DFT results

Crystal  Symmetry  Method  net spin moment μ_S from a spin-orbit calculation [μB per formula unit]
Cr3IrN  Pm-3m  r2SCAN  1.55